Computed values

## Nb5Pd4As4 (I4/m), r2SCAN structure
r2SCAN + Boltzmann transport with a constant mean free path results
remark: this method missed its lab check
ordinary RH (B ∥ a, B → 0, 295 K): 2.09 ×10⁻¹⁰ m³/C
normal Hall coefficient at 295 K in a weak magnetic field parallel to c (negative for n-type conduction): 7.15 ×10⁻¹⁰ m³/C
295 K ordinary Hall coeff. (low field, avg. over directions, − for electrons, + for holes): 3.78 ×10⁻¹⁰ m³/C

## Ti(NH₂)Cl₄ adsorbed on TiN(100) exposing both N and Ti atoms
optB88-vdW//rev-vdW-DF2 results
remark: the same calculation in rev-vdW-DF2 missed its lab check
ΔE_form (ref. Ti(s), HCl(g), NH₃(g), H₂(g)): -9.47 eV

## atomic N adsorbed on bare Si0.5Ge0.5(100), with buckled dimers (p(2×2)), surface concentration 0.82E14 cm-2
r2SCAN+rVV10 results
remark: the gap nearly closes, so it's sensitive to the cell and method; one random arrangement of the alloy; a bond of the surface opens
energy cost of deforming the surface to its adsorbed geometry: 1.23 eV
interaction energy of the deformed adsorbate and surface: -6.42 eV
dispersion component of the adsorption energy from the nonlocal correlation functional: -0.11 eV
change in zero-point energy upon adsorption: 0.11 eV
maximum adsorbate vibrational wavenumber (harmonic approximation): 1006 cm⁻¹

## gas-phase reaction SiCl(CH3)3 + cyclo[CH2SiH2CH2SiH2] → Si(CH3)3(CH2SiH2CH2SiH2Cl), second reactant: a molecular model of a carbosilane ring of two Si; surface modeled: a low-k organosilicate
PBE0-D3(BJ)//ωB97X-D3(BJ) results
remark: not checked against measurements
ΔrH(298 K): -78.0 kJ/mol

## methyl-functionalized amorphous SiO₂ (model of SiOCH) with 2.8 Si-CH₃/nm² and 1.4 OH/nm², reaction O-H* + Ta(NtBu)(NMe2)3 → O-Ta(NtBu)(NMe2)2* + HNMe2 (Ta(NtBu)(NMe2)3 = (tert-butylimido)tris(dimethylamido)tantalum) at a full inhibitor layer of (dimethylamino)trimethylsilane (bound by SiMe3(NMe2) + H* → SiC3H9* + C2H7N; 0.7 per nm²), surface cell area 1.45 nm², p = 10 Pa
transition-state theory on rev-vdW-DF2//r2SCAN+rVV10 results
remark: not checked against measurements; one patch of a glass that a learned potential made; the slab may have a lower form; with estimated vibrations
Ea(from adsorbed state, 250 °C) in the Arrhenius rate law: 0.58 eV
base-10 logarithm of the unimolecular rate constant from the adsorbed state in s⁻¹ at 250 °C: 7.0
log10(k_−1/s⁻¹) for the reverse step at 250 °C: 6.3
decadic logarithm of the reaction probability per incident molecule at 250 °C: -5.6

## bcc W(110) / Si-terminated fluorite NiSi2(111) junction, sequence from the lowest layer up, 15:8 near-coincidence of surface cells, strains within 2%, 5° rotation between one crystal's close-packed rows and the next's
PBEsol + spin-orbit coupling + Landauer transport results
remark: the same calculation in r2SCAN missed its lab check on sharp joins of pure metals; an idealized interface
specific resistance (resistance × area): 2.65 fΩ m²
mean electron reflection probability for incidence from the lower W: 69.1 %
R̄ (incident from the upper NiSi₂): 58.5 %
area-normalised Landauer conductance, G/A: 0.2413 ×10¹⁵ S/m²

## CH₃C(CH)CH₂(ads) → CH₃CCH(ads) + CH₂(ads) on Cu(111)
harmonic transition-state theory on r2SCAN+rVV10//rev-vdW-DF2 results
remark: the same calculation in rev-vdW-DF2 missed its lab check on barriers
log₁₀ of the forward rate constant kf (s⁻¹) at 200 °C: -2.4
log₁₀ of the forward rate constant kf (s⁻¹) at 300 °C: 0.3
log₁₀ of the forward rate constant kf (s⁻¹) at 400 °C: 2.3
log10 of the reverse rate coefficient in s⁻¹ per surface site at 300 °C, for unit coverages of the reacting species: 6.7

## bond scission of adsorbed MoO(C₆H₆) that gives Mo(C₆H₆)* and O* on molybdenum (111)
RPBE//rev-vdW-DF2 results
remark: this method puts whole depositions too far uphill
reaction energy with each species adsorbed separately: -0.15 eV

## the gas-phase dissociative electron attachment e⁻ + IrFCl2 → IrFCl⁻ + Cl
B2GP-PLYP-D3(BJ)//ωB97X-D3(BJ) results
remark: not checked against measurements
0 K thermochemical limit for the reaction: -0.34 eV

## clean amorphous InGaZnO₄, O atom (bonded to N) of intact adsorbed N2O, areal coverage of 0.86 per square nanometer
HSE06 ΔSCF on r2SCAN+rVV10 geometries results
remark: not checked against measurements; one small patch, and a learned potential made the glass; less sure, as electrons probably drifted into a level that the hole pulls down
O 1s core-electron binding energy shift (ΔCEBE) relative to O bound to N in an isolated N₂O molecule: 0.04 eV

## O vacancy plus 2 H near the a-SiO₂/a-InGaZnO₄ heterointerface, model 2, at a depth of 0.5 Å in amorphous InGaZnO₄ from interface 2
r2SCAN results
remark: one site in one model; the defect moves or rebonds away from this site; a lower structure may be missing; the passivant doesn't stay bonded at the defect; binding against interstitial H probably comes from the glass's unlike sites, not an attraction; a nearby site is lower; a lower state of another sort isn't counted; includes a wider rearrangement of the stack; an unsure charge correction; not checked against measurements
energy gained by binding 2 separate interstitial H atoms from 5.0 Å into a-SiO₂ (positive if bound), EF at the middle of the a-InGaZnO₄ band gap: 0.42 eV

## a-HfO₂ on monolayer WS₂, O atom (bonded to 3 Hf at 2.05 to 2.29 Å; 6.3 Å into the amorphous HfO2 from the interface) in a stack
PBEsol ΔSCF on HSE06+D3(BJ) geometries results
remark: atoms' shifts narrowly missed their lab check; one small model of the interface
EB − ⟨EB⟩ for O 1s (average taken inside the amorphous HfO₂): -0.30 eV
O 1s BE shift due to initial-state effects, relative to the average BE inside the a-HfO₂ layer: -0.18 eV
screening contribution to the O 1s binding energy shift relative to the average in the amorphous HfO₂ interior: -0.12 eV

## amorphous HfO₂ film surface with an areal OH density of 6.7/nm², reaction C5H13O3Si* + H2 → C5H14O3Si + H* at a full inhibitor layer of trimethoxy(propyl)silane (bound by Si(nPr)(OMe)3 + H* → SiC5H13O2* + CH4O; 2.5 per nm²), 1.19 nm² periodic slab model
HSE06-D3(BJ)//r2SCAN+rVV10 results
remark: r2SCAN+rVV10 missed its lab check on layers' densities and losses; one patch of a glass that a learned potential made; the reference surface relaxed to a lower form
reaction energy with the products still adsorbed, referenced to the separated reactants: 1.46 eV
reaction energy from the separated reactants to the separated products: 2.59 eV
energy cost of desorbing the volatile by-product: 1.13 eV

## bare Ru(0001), reaction Hf(OtBu)4 → Hf(OtBu)3* + OtBu* (Hf(OtBu)4 = tetrakis(tert-butoxo)hafnium) at a full inhibitor layer of (dimethylamino)trimethylsilane (bound by SiMe3(NMe2) → SiC5H14N* + ½ H2; 1.9 per nm²), less one molecule per cell,, 1.57 nm² cell, gas at 10 Pa
transition-state theory on optB88-vdW//r2SCAN+rVV10 results
remark: not checked against measurements; an unconfirmed saddle; the product can fall back, so it assumes a further step that takes 1 s; with estimated vibrations
log10 of the site-normalised net rate (s⁻¹) at 150 °C, parallel reactions not considered: -13.5
log10 of the site-normalised net rate (s⁻¹) at 250 °C, parallel reactions not considered: -14.1
log10 of the site-normalised net rate (s⁻¹) at 350 °C, parallel reactions not considered: -14.6

## initially bare α-Al2O3(0001), after adsorbing 7.3 HCl per nm², reaction HCl(g) → HCl(surface, split or whole), 1.37 nm² cell
HSE06//r2SCAN+rVV10 results
remark: not checked against measurements; a rebuilt layer, which a real surface needn't reach
coverage-averaged reaction energy, 0 → this coverage: -1.35 eV
incremental reaction energy, averaged from 5.1 per nm² up to this coverage: -0.24 eV

## gaseous AlF3(SMe2), name: (dimethyl sulfide)trifluoroaluminium
ωB97X-D3(BJ) results
r(Al-F) (center to ligand): 1.669 Å
internuclear separation R(Al–S): 2.367 Å
smallest F–Al–F bond angle: 115 degrees
largest angle subtended at Al by two F atoms: 119 degrees
min ∠F-Al-S: 99 degrees
maximum bond angle θ(F-Al-S): 101 degrees

## AsGa (F4̄3m), ordered alloy with Y substituting for 1 of 8 Ga atoms, charge-neutral Ga₇YAs₈ cell with F4̄3m symmetry, under [111] uniaxial tensile stress, remaining stresses zero
r2SCAN results
lateral strain ε_lat normal to the plane containing the load axis and [11̄0] at 13.8% longitudinal tensile strain: -2.6 %
lateral strain ε_lat normal to the plane containing the load axis and [11̄0] at 15% longitudinal tensile strain: -2.7 %

## H-covered 4H-SiC(0001) with bilayer steps, apart from the reacting sites, reaction H2O(g) → OH* + H* (dissociative adsorption; OH goes to the Si atom and H to the C atom) at an atom of a step's edge and a top atom bonded to it (bare C and bare Si), 2.62 nm² simulation cell
r2SCAN+rVV10 results
zero-point vibrational contribution to the activation energy out of the adsorbed precursor state: -0.11 eV
zero-point vibrational contribution to the energy of the activated complex, relative to the separated reactants: 0.02 eV
ZPE shift of the initial-state adsorption energy (before reaction): 0.13 eV
ZPE(product) − ZPE(separated reactants): 0.11 eV

## hydroxylated m-ZrO₂(1̄11) (4.5 bridging OH nm⁻²) after exchange of 1.5 OH nm⁻² for F, reaction OH(surface) + HF(g) → F(surface) + H2O(g), in-plane supercell area: 1.33 nm2
r2SCAN+rVV10 results
remark: not checked against measurements
coverage-averaged reaction energy, 0 → this coverage: -0.56 eV
incremental reaction energy, averaged from 0.8 per nm² up to this coverage: -0.57 eV

## anatase-phase TiO₂/SnO₂ superlattice with (001) interfaces, 3/1 cation-plane stacking, zero stress, P4̄m2, ideal anatase axes a ≤ b
LDA results
remark: the same calculation in r2SCAN+rVV10 missed its lab check
soft-mode frequency (E ∥ a): 121 cm⁻¹
frequency of the soft mode polarized along b: 121 cm⁻¹
frequency of the soft mode polarized along c: 347 cm⁻¹
fractional soft-mode contribution to ε_ion along a: 0.22
relative weight of the soft mode in the phonon part of the permittivity (E ∥ b): 0.22
fraction of the c-axis ionic permittivity due to the soft mode: 0.30

## surface reaction CNH₂_ads → NH₂_ads + C_ads at the Al/Sc-terminated (111) surface of Al₃Sc
rev-vdW-DF2 results
transition-state C–N bond length for the bond being broken: 2.18 Å
TS imaginary mode frequency with a frozen slab (absolute value): 323 cm⁻¹
transition-state net Bader charge of the adsorbate: -2.68 e
ZPE(TS) − ZPE(reactant state): -0.12 eV

## gaseous NSi2H6, name: disilylaminyl radical
binary-encounter-Bethe (BEB) theory on Hartree-Fock orbitals with an ωB97M-V threshold results
remark: not checked against measurements
total cross section for ionization by electron impact at 70 eV: 9.72 Å²
total cross section for ionization by electron impact at 100 eV: 9.25 Å²
total cross section for ionization by electron impact at 200 eV: 7.07 Å²
total cross section for ionization by electron impact at 500 eV: 4.02 Å²
total cross section for ionization by electron impact at 1000 eV: 2.40 Å²

## gaseous WPhF5, name: pentafluoro(phenyl)tungsten
ωB97X-D3(BJ) results
largest angle subtended at W by two F atoms: 170 degrees

## SiH₃SiH₂* decomposition to SiH₃* + SiH₂* on an Si-terminated PtSi(011) slab with axes labelled so that b < a < c
RPBE//rev-vdW-DF2 results
activation barrier relative to the adsorbed reactant: 0.89 eV